Simulation summary

## TbFe(CN)6·4H2O in Cmcm, no. 63
HSE06 hybrid DFT results
remark: 4f levels left out
calculated energy gap: 2.89 eV

## Cu2P8Se3Br2 in Pbcm, no. 57
HSE06 hybrid DFT results
calculated energy gap: 2.20 eV

## CaAu5In in I-4m2, no. 119
HSE06 hybrid DFT results
calculated energy gap: 0.00 eV

## Pu2HCl3 in C2/m
HSE06 hybrid DFT results
calculated energy gap: 0.23 eV

## pyrochlore In2Si2O7
HSE06 hybrid DFT results
calculated energy gap: 3.71 eV

## TlPbVO5 in C2/c, no. 15
HSE06 hybrid DFT results
calculated energy gap: 3.06 eV

## Al4C2SeS in I-4, no. 82
GW (G0W0 from r2SCAN) results
calculated energy gap: 2.72 eV

## Ag2Te2Se in C2/m
HSE06 hybrid DFT results
calculated energy gap: 0.00 eV

## Na2BePH in P21/m, no. 11
HSE06 hybrid DFT results
calculated energy gap: 2.51 eV

## Cs4BrCl3 in Pm-3m, no. 221
HSE06 hybrid DFT results
calculated energy gap: 5.87 eV

## KUAu2Sb2 in P-3m1
HSE06 hybrid DFT results
calculated energy gap: 0.00 eV

## K3Pb2PaO6 in P-3m1, no. 164
HSE06 hybrid DFT results
calculated energy gap: 3.75 eV